First-principles data

[B3PW91] Al4Ga4P3As4Sb [Pm] (remark: doubtful: it includes the strain energy of another functional's geometry): formation energy referenced to the Pm phases of Ga8P3As4Sb and Al8P3As4Sb = 2.082 meV per atom
[LAK] Al7GaP3As4Sb [Pm] (remark: doubtful: it includes the strain energy of another functional's geometry): formation energy referenced to the Pm phases of Ga8P3As4Sb and Al8P3As4Sb = 1.993 meV per atom